First-principles data

SnCoLi2O4 [P2/m]; r2SCAN+U; formation energy -1.89 eV per atom
PdPtCuGa [P4/nmm]; DFT (r2SCAN); density 13.03 g/cm³; energy above competing phases 23 meV/atom; cohesive energy 4.60 eV/atom; states at Fermi level 0.30 per eV per atom
AlScCO [R-3m]; G0W0 from r2SCAN (without spin-orbit coupling, for such light atoms); calculated least direct gap by G0W0 with spin-orbit coupling 2.84 eV; calculated excess of the least direct gap over the band gap by G0W0 with spin-orbit coupling 1.32 eV
Gd6O7Se2 [P-3m1]; DFT-PBE; calculated least direct gap 1.58 eV
KB3O5 [Cc]; DD-r2SCANH; excess of the least direct gap over the band gap by DD-r2SCANH 0.00 eV
Cs2KAlAs2 [Ibam]; r2SCAN+rVV10; magnetic moment 0.00 μB per atom
CsCl-type CoTi; DFT-PBE; density 6.67 g/cm³; energy above competing phases -62 meV/atom; cohesive energy 5.55 eV/atom; states at Fermi level 0.82 per eV per atom
Pt2Yb2Br [R-3m]; DFT (r2SCAN); magnetic moment 0.06 μB per atom